Calculated properties

Formula & Symmetry & Case & Functional & Result \\
\hline
Ta4Ti5 & I4/mmm & - & PBEsol & density of states within about 0.2 eV of the Fermi level 1.873 states/eV per atom \\
ZrSe & P$\bar{6}$2m, no. 189 & - & HSE06 & density of states within about 0.2 eV of the Fermi level 0.216 states/eV per atom \\
ordered W$_{0.6}$Mo$_{0.4}$Ru & P4/mmm, no. 123 & in the Nb$_{3}$Mo$_{2}$Ru$_{5}$ lattice & OFR2 & density of states within about 0.2 eV of the Fermi level 1.084 states/eV per atom \\
TiSi & Cmmm, no. 65 & ε_[001] = +0.5%, uniaxial & r2SCAN & density of states within about 0.2 eV of the Fermi level 0.511 states/eV per atom; mean Fermi velocity 4.609 10⁵ m/s; energy relative to the unstrained cell 0.234 meV/atom; uniaxial stress, positive in tension 1.028 GPa \\